Lu8Si4O21 [#1] was studied in DD-r2SCANH with spin-orbit coupling, where its excess of the smallest direct bandgap over the fundamental bandgap at the DD-r2SCANH level equals 0.00 eV.

Within DD-r2SCANH, K2Si4O9 (potassium tetrasilicate) [#176] is found to have an excess of the smallest direct bandgap over the fundamental bandgap at the DD-r2SCANH level of 0.38 eV.